At the r²SCAN+rVV10 level, Rb2Pa2USe6 (space group C2/m) shows a density of states at the Fermi level with spin-orbit coupling of 0.38 per eV per atom. According to r²SCAN, TiIrAuZn (space group P4mm) has a density of states at the Fermi level with spin-orbit coupling of 0.48 per eV per atom. At the r²SCAN level, Y4SbAsS2 (space group P2/m) shows a density of states at the Fermi level with spin-orbit coupling of 0.34 per eV per atom. At the r²SCAN+rVV10 level, Sc2CI2 (space group P-3m1, #164) shows a density of states at the Fermi level with spin-orbit coupling of 0.05 per eV per atom. According to r²SCAN+rVV10, Bi2Eu (space group I41/amd, #141) has a density of states at the Fermi level with spin-orbit coupling of 0.50 per eV per atom. At the r²SCAN level, SnInFe3S2 (space group R-3m, #166) shows a density of states at the Fermi level with spin-orbit coupling of 0.32 per eV per atom. At the r²SCAN level, AlAu2Sc (space group Fm-3m, #225) shows a density of states at the Fermi level with spin-orbit coupling of 0.44 per eV per atom. According to r²SCAN+rVV10, PuU3Tl3Te8 (space group R-3m, #166) has a density of states at the Fermi level with spin-orbit coupling of 0.26 per eV per atom.